Calculated properties

- Ru(CH₂CHCHCH₂)(CO)₃* dissociation to Ru(CH₂CHCHCH)(CO)₃* + H* on CH₂CHCHCH₂/Ru(0001) with 1.9 CH₂CHCHCH₂ species/nm², in-plane cell area 1.59 nm²: rev-vdW-DF2 transition-state C–H bond length for the bond being broken 1.56 Å, ν_imag of the transition state (magnitude, slab frozen) 818 1/cm, q_Bader(ads) at the TS -1.51 e, zero-point vibrational energy correction to the forward reaction barrier -0.14 eV
- the reaction Ir(chd)* + O* → Ir(cyclo[CH2CHCHCHCHCH])* + OH* on Ir(100), chd: 1,3-cyclohexadiene: rev-vdW-DF2 transition-state C–H bond length for the bond being broken 1.36 Å, TS H···O distance (bond formation) 1.25 Å, ν_imag of the transition state (magnitude, slab frozen) 1453 1/cm, q_Bader(ads) at the TS -0.34 e, zero-point vibrational energy correction to the forward reaction barrier -0.17 eV